Calculated properties

| Formula | Symmetry | Functional | Remark | Result |
|---|---|---|---|---|
| trigonal lanthanum mercury technetium oxide (LaHgTc2O8) | P-3m1 | r2SCAN+rVV10 | - | ΔE_f -1.80 eV/atom |
| triclinic yttrium bismuth manganese oxide (YBi2MnO6) | P1 | HSE06 | - | computed bandgap 3.10 eV |
| Y2Si(PO4)2(P2O7) | P21212 | r2SCAN shifted to the HSE06 gap | - | a-axis refractive index at 589 nm 1.56; n (E ∥ b, λ = 589 nm) 1.58; refractive index along the c axis at 589 nm 1.61 |
| monoclinic Sc4SiPTe2 | P2/m | r²SCAN | - | nearest-neighbour bond length d(Sc–P) 2.67 Å; nearest-neighbour bond length d(Sc–Si) 2.68 Å; nearest-neighbour bond length d(Sc–Te) 2.97 Å |
| La2Pt2Al | C2/c | r²SCAN | - | average Bader volume of La 22.4 Å^3; average Bader volume of Pt 27.8 Å^3; average Bader volume of Al 14.9 Å^3 |
| CaMnPH | P4/nmm | HSE06 | - | computed direct band gap 1.59 eV |
| orthorhombic Ag2SiSe3 | Cmc21 | r2SCAN+rVV10 | - | bulk modulus B 47 GPa |
| tetragonal yttrium ruthenium indium silicide (Y2Ru5InSi2) | P4/mbm | r²SCAN | - | nearest-neighbour bond length d(Ru–Si) 2.36 Å; nearest-neighbour bond length d(Ru–In) 2.80 Å; nearest-neighbour bond length d(Y–Si) 2.85 Å |
| cubic Nb-Co-Ru-Ga compound NbCoRuGa | F-43m | r2SCAN + SOC | - | magnetocrystalline anisotropy constant -0.32 MJ/m³; E_MCA -0.11 meV per magnetic atom |
| Ti4GaC3 MAX phase | - | r²SCAN | - | elastic modulus c11 414 GPa; elastic modulus c12 91.3 GPa; elastic modulus c13 83.7 GPa; elastic modulus c33 344 GPa; elastic modulus c44 140 GPa |
| cubic V-W-Mo-Mn compound VWMoMn | F-43m | r²SCAN | - | bulk modulus B 173 GPa |
| orthorhombic holmium uranium nitride (Ho2UN4) | Pbam | HSE06 | 4f levels left out | computed direct band gap 2.77 eV; computed electronic band gap E_g with SOC included 2.10 eV; computed minimum vertical band gap in the presence of SOC 2.36 eV |
| Cs2CeCl6 | Fm-3m | HSE06 | - | computed bandgap 3.35 eV |
| monoclinic potassium sodium cerium chloride (K2NaCeCl6) | P21/c | r2SCAN+U | - | absolute value of the nuclear quadrupole coupling constant of sodium 0.278 MHz; highest-frequency Na NQR line 0.150 MHz |
| monoclinic strontium niobium molybdenum oxide (Sr2NbMoO6) | C2/m | r2SCAN+U | - | average QTAIM charge of Sr 1.63 e; average QTAIM charge of Nb 2.82 e; average QTAIM charge of Mo 2.01 e; average QTAIM charge of O -1.35 e |
| cubic Au-Zr-Ga compound Au2ZrGa | Fm-3m | r²SCAN | - | nearest-neighbour bond length d(Au–Ga) 2.87 Å; nearest-neighbour bond length d(Au–Zr) 2.87 Å |